Relaxed structures from a DFT study of a free-standing (100) film of 6 cation layers cut from monoclinic (P21/c) HfO2; with 1 × (3 O replaced by 2 N) on each face per 27 Å² cell

They can include metastable forms, forms that only their symmetry keeps from distorting, and reference structures, such as a clean host or a free molecule. Many lattices were held, and may come from another functional. Learned potentials proposed many of the starting structures, and made any amorphous part.

A film (12 Hf, 4 N and 18 O atoms), relaxed in r2SCAN+rVV10:
34
Lattice="5.1829 0 0 0 5.2489 0 0 0 28.5" pbc="T T F"
O 1.285 4.177 6.99
Hf 2.346 0.039 8.292
Hf 0.228 3.082 8.301
O 3.874 1.54 8.826
N 3.871 4.172 8.907
O 1.333 1.594 9.269
N 1.254 4.218 9.623
Hf 4.932 0.289 10.348
Hf 2.816 2.895 10.341
O 4.423 2.09 11.32
O 3.426 4.678 11.392
O 0.824 0.233 12.115
O 1.809 2.815 12.129
Hf 0.227 2.002 13.131
Hf 2.368 4.624 13.135
O 3.842 0.675 13.97
O 3.937 3.296 13.983
O 1.339 0.778 14.53
O 1.244 3.405 14.517
Hf 2.813 2.077 15.365
Hf 4.954 4.7 15.369
O 4.358 1.221 16.385
O 3.373 3.888 16.37
O 1.756 2.025 17.108
O 0.758 4.612 17.18
Hf 0.25 1.166 18.152
Hf 2.366 3.809 18.159
N 3.928 2.485 18.877
O 3.848 5.109 19.231
N 1.312 2.534 19.593
O 1.307 5.166 19.674
Hf 2.835 1.417 20.208
Hf 4.954 3.623 20.198
O 3.896 2.53 21.51
